{"formula": "(0001) face of α-quartz (SiO2) carrying 9.7 geminal silanol groups per square nanometre", "case": "ordered monolayer of the aminosilane C10H12F5NSi (O-H* + R-SiMe2(NMe2) → O-SiMe2R* + HNMe2, R = pentafluorophenyl)", "xc": "optB88-vdW on rev-vdW-DF2 geometries", "remark": "not checked against measurements; a small difference, which magnifies errors; at one density or more, includes a rearrangement of the surface", "ΔE per added molecule (2.44 → 3.25 molecules/nm², ΔE < 0 favorable) [eV]": 0.7}
{"formula": "Al3Ni2", "sg": "P-3m1, No. 164", "case": "bound B–vacancy pair, with the vacancy on the Ni site,, B coordination: 8 Al + 3 Ni", "xc": "DFT (r2SCAN)", "smallest ħω of the three localized B modes in a rigid host lattice [meV]": 35, "B vibrational energy ħω (middle of three modes, frozen host lattice) [meV]": 35, "ħω_max of the three B modes (fixed host) [meV]": 37}
{"formula": "ZrSiO4", "sg": "I41/amd", "case": "La on Zr's site next to N on O's site, charge +1, spin 1/2, about C1 symmetry, nucleus: Zr with 8 O at 2.08 to 2.33 Å, 4.25 Å from the atom with the most spin", "xc": "PBEsol on HSE06 geometries", "remark": "a lower, rearranged state exists; the isotropic part is numerically unsure by about 3 MHz; the isotropic part lacks core polarization", "isotropic hyperfine parameter a for zirconium-91 [MHz]": -11.3}
{"formula": "O monovacancy close to the am-Al2O3/beta-Ga2O3(-201) heterointerface", "case": "layer: amorphous Al2O3, distance from interface 1: 1.4 Å, bonded atoms: 3 Al", "xc": "hybrid DFT (HSE06)", "remark": "one site in one model; a lower structure may be missing; this method missed its lab check", "(+2/0) charge transition level above the VBM of β-Ga2O3 [eV]": 3.83, "transition level below conduction band of β-Ga2O3 (+2/0) [eV]": 0.36, "Et − Ev (+2/0), a-Al2O3 [eV]": 3.15, "(+2/0) charge transition level below the CBM of amorphous Al2O3 [eV]": 2.29}
{"formula": "non-crystalline Ga-Zn oxide of metal composition Ga:Zn = 5:1", "case": "O atom (bonded to 2 Ga and 1 Zn; 3.50 Å from the defect) at an O vacancy holding two H (charge +2; as one H on metal and a hydroxyl; the missing O was bonded to 3 Ga; nearest metals Ga at 1.6 Å, Ga at 2.6 Å, Ga at 3.0 Å, Ga at 3.3 Å and Ga at 3.3 Å)", "xc": "HSE06 on r2SCAN geometries", "remark": "such values missed their lab check; a learned potential made the glass", "electric quadrupole coupling constant C_Q of the O-17 nucleus [MHz]": 4.16}
{"formula": "GaN", "case": "Al(Ga)-Fe(Ga) pair, charge 0, spin 5/2, about C1 symmetry, nucleus: Ga with 4 N at 1.95 Å, 3.2 Å from the atom with the most spin", "xc": "r2SCAN on HSE06 geometries", "remark": "the isotropic part lacks core polarization; in a test radical the isotropic part was over 25% off the all-electron value", "⁶⁹Ga isotropic hyperfine coupling [MHz]": 7.49, "dipolar hyperfine coupling T(⁶⁹Ga) (A∥ = A_iso + 2T) [MHz]": 1.01}
{"formula": "an O vacancy with added H and F near the interface of Al2O3 on GaN(0001)", "case": "0.8 Å into the amorphous Al2O3 from interface 1, the Ga face, (0001), of GaN against Al2O3", "xc": "hybrid DFT (HSE06)", "remark": "one site in one model; a lower structure may be missing; not checked against measurements", "binding energy (positive if bound) relative to free H and F atoms, charge +2 before and after [eV]": 8.22, "binding energy (positive if bound) relative to a free H atom and a free F atom (Fermi level at the VBM of GaN) [eV]": 8.22, "binding energy (positive if bound) relative to a free H atom and a free F atom (Fermi level at mid-gap of GaN) [eV]": 8.22}
{"formula": "monoclinic Ga2O3", "case": "Mn(Ga), charge -1, spin 5/2, on the Ga site with 6 O at a mean 2.00 Å, about Cs symmetry, nucleus: Ga with 4 O at 1.80 to 1.87 Å, 3.27 Å from the atom with the most spin, mean of 2 alike", "xc": "PBEsol on HSE06 geometries", "⁶⁹Ga quadrupolar coupling constant CQ [MHz]": -18.7, "spin density integrated over the atom's Voronoi cell [electrons]": 0.007}
{"formula": "2H-WS2", "sg": "P63/mmc", "case": "Ta on W's site next to interstitial H, 2H polytype, at the measured lattice, charge 0, C2v symmetry, local vibrational mode: the 3rd highest of 4", "xc": "hybrid DFT (HSE06)", "harmonic vibrational frequency [cm^-1]": 753}
{"formula": "NH2NH adsorbate on the Mo(321) slab with a pre-existing adlayer of 2.4 Cp rings/nm²", "case": "slab area 1.67 × 10⁻¹⁴ cm² per cell", "xc": "r2SCAN+rVV10//rev-vdW-DF2", "remark": "the same calculation in rev-vdW-DF2 missed its lab check on clean surfaces; the layer has a lower arrangement that the search missed", "reaction energy of formation from gaseous NH3 and gaseous H2 [eV]": 0.24}
{"formula": "amorphous indium gallium zinc oxide with an atomic ratio of In:Ga:Zn = 1:3:6", "case": "O atom (of a hydroxyl; neighbours Zn at 1.98 Å (which has 4 O), Zn at 2.15 Å (5 O), In at 2.33 Å (6 O); H at 0.983 Å; 0.98 Å from the defect) at interstitial H (charge +1; as a hydroxyl; nearest metals Zn at 2.4 Å, Zn at 2.4 Å, Zn at 2.5 Å, In at 2.8 Å and Ga at 2.8 Å)", "xc": "r2SCAN with half a core hole", "remark": "such values missed their lab check; a learned potential made the glass; includes a lasting rearrangement of the glass", "change in oxygen K-edge X-ray absorption onset energy from that of the same atom without the defect [eV]": 2.06, "O K-edge absorption centroid shift relative to the same atom without the defect [eV]": 1.36}
{"formula": "cubic Y2O3", "case": "Al(Y)-O(i) pair, charge 0, C1 symmetry, local vibrational mode: the 2nd highest of 2, mainly a stretch of O-Al", "xc": "DFT (r2SCAN)", "remark": "its lab check passed, but had no case like this; may lie within the host's longitudinal optical band", "change in harmonic vibrational frequency on ¹⁸O labelling of one ¹⁶O lying 1.84 Å from the Al of the defect [cm^-1]": -14.4}
{"formula": "Ti2AlN", "sg": "P63/mmc", "case": "interstitial Cl, under 1 bar each of HCl and H2, if no compound forms", "xc": "RPBE on rescaled r2SCAN geometries", "remark": "not checked against measurements", "log10 of the chlorine solubility (atoms per host atom) at 100 °C": -49.8, "log10 of the chlorine solubility (atoms per host atom) at 400 °C": -30.2, "log10 of the chlorine solubility (atoms per host atom) at 800 °C": -21.0}
{"formula": "zinc-blende GaAs", "sg": "F-43m", "case": "Ga on As's site next to Si on As's site, charge 0, spin 1/2, about C1 symmetry, nucleus: As with 4 Ga at 2.45 to 2.47 Å, 4.01 Å from the atom with the most spin", "xc": "DD-PBE0 on HSE06 geometries", "remark": "sensitive to the k-mesh; the isotropic part lacks core polarization", "Fermi contact hyperfine constant of ⁷⁵As [MHz]": 23.7, "⁷⁵As anisotropic HFCC (A∥ − A_iso)/2 [MHz]": 24.2}
{"formula": "(0001) surface of β-Si3N4 covered with NH2 (6.0 nm⁻²) and NH (6.0 nm⁻²)", "case": "reaction N-H* + Ge(OMe)4 → N-Ge(OMe)3* + MeOH (first ligand exchange), simulation box cross-sectional area: 1.50 nm2", "xc": "HSE06-D3(BJ)//r2SCAN+rVV10", "vacuum-referenced LUMO level of the slab after the step and desorption of any gaseous product [eV]": -0.72}
{"formula": "non-crystalline In-Ga oxide of metal composition In:Ga = 1:2", "case": "O atom (neighbours Ga at 1.80 Å (which has 4 O), In at 2.10 Å (5 O), In at 2.31 Å (6 O)), no defects, quench #8, broadening = 1 eV, energy calibrated to expt. ZnO peak", "xc": "r2SCAN with half a core hole", "remark": "such values missed their lab check; a learned potential made the glass", "O K-edge onset energy (σ = 0.25 Mb) [eV]": 531.82, "centre of gravity of the oxygen K-edge X-ray absorption spectrum over 528–548 eV [eV]": 538.64, "O K-edge XAS peak position (1st of 3 peaks) [eV]": 533.7, "energy position of oxygen K-edge XANES peak 2 of 3 [eV]": 537.3, "energy of the 3rd of 3 absorption maxima at the oxygen K edge [eV]": 542.7}
{"formula": "cleavage of AlFI3* into AlFI2* + I* on a D0₂₃ ZrAl3(110) slab terminated by Al", "xc": "r2SCAN+rVV10//rev-vdW-DF2", "remark": "the same calculation in rev-vdW-DF2 missed its lab check", "forward barrier Ea,fwd, referenced to the adsorbed reactant [eV]": 0.42}
{"formula": "otherwise bare anatase TiO2(001) slab carrying 3.1 adsorbed HCl per nm²", "case": "periodic surface cell, 1.28 nm² in area", "xc": "r2SCAN+rVV10", "remark": "a rebuilt layer, which a real surface needn't reach; the starting surface has a lower form", "mean net atomic charge (Bader) before modification, surface O that gains 1 added H neighbors [e]": -1.10, "post-modification mean Bader charge of surface O bound to 1 added H [e]": -1.13, "mean O–Ti back-bond length before modification, for back bonds that stay intact, surface O bonded to 1 of the added H [Å]": 2.195, "mean O–Ti back-bond length after modification, intact back bonds of surface O bonded to 1 added H [Å]": 1.748}
{"formula": "Si at the Ga site near the SiO2-on-GaN polar-face interfaces", "case": "3.3 Å into the GaN from interface 1 (Ga-face (0001) GaN against SiO2), site bonded to 4 N", "xc": "hybrid DFT (HSE06)", "remark": "one site in one model; shallow levels aren't counted", "preferred charge state in the p-type limit (Fermi level at the GaN VBM) [e]": 1, "equilibrium charge state with EF at the conduction band edge of GaN [e]": 0.00}
{"formula": "H_O in a-InNbO (In:Nb = 5:1)", "case": "mean value over the sites", "xc": "DFT (r2SCAN)", "remark": "a learned potential made the glass; not checked against measurements", "lowest elementary-step barrier for H leaving a metal to become a hydroxyl, charge +1 [eV]": 1.29, "lowest Em for one H jump from metal to metal, charge +1 [eV]": 1.42}
{"formula": "MgSiO3 with an amorphous structure", "case": "one He atom, at one cell's bottleneck, in a ring of 3 Mg, 1 Si and 4 O atoms, centred 2.02 Å from the nearest atom of the undisturbed glass, closest contact He to O 2.15 Å", "xc": "rev-vdW-DF2 on r2SCAN+rVV10 geometries", "remark": "not checked against measurements; a learned potential made the glass", "permeation barrier (highest point on the lowest-barrier path through the glass, relative to the free gas) [eV]": 0.86, "activation energy for diffusion, from the most stable site to the top of the easiest path through the glass [eV]": 0.82}
{"formula": "amorphous indium gallium zinc oxide with an atomic ratio of In:Ga:Zn = 10:1:1", "case": "O atom (bonded to 2 In, 1 Ga and 1 Zn; 3.17 Å from the defect) at interstitial H (charge -1; as H on metal; nearest metals Zn at 1.9 Å, Ga at 2.0 Å, In at 2.1 Å, In at 3.1 Å and In at 3.1 Å)", "xc": "DFT (r2SCAN)", "remark": "not checked against measurements; a learned potential made the glass; usually not the lowest form at this charge; without the cell's charged background, about 0.2 eV higher per unit of positive charge; with the core hole its sign may differ", "ΔEB(O 1s, initial state) with respect to the pristine-film O average [eV]": 0.64, "initial-state O 1s core-level binding energy shift relative to the same atom in the defect-free structure [eV]": 0.09}
{"formula": "amorphous indium gallium zinc oxide with an atomic ratio of In:Ga:Zn = 3:2:1", "case": "In atom (bonded to 5 O; to 6 O without the defect; 3.87 Å from the defect) at interstitial H (charge +1; as a hydroxyl; nearest metals Ga at 2.4 Å, In at 2.6 Å, Ga at 2.7 Å, Ga at 3.1 Å and Ga at 3.2 Å)", "xc": "DFT (r2SCAN)", "remark": "such values missed their lab check, which had only other elements; a learned potential made the glass; includes a lasting rearrangement of the glass", "quadrupole coupling constant C_Q of ¹¹⁵In [MHz]": -209, "ηQ": 0.46}
{"formula": "single Mn adatom on 1.5% biaxially tensile-strained Cu(110)", "xc": "r2SCAN+rVV10", "nearest-neighbour distance to Cu at the saddle point for the most facile hop [Å]": 2.39, "perpendicular height at the transition state for the most favourable hop, referenced to the clean surface's highest atom [Å]": 1.23, "Bader partial charge at the lowest-barrier hop's transition state [e]": 0.61, "adatom local spin magnetic moment, magnitude, by Hirshfeld analysis at the saddle of the minimum-barrier hop [μ_B]": 4.66}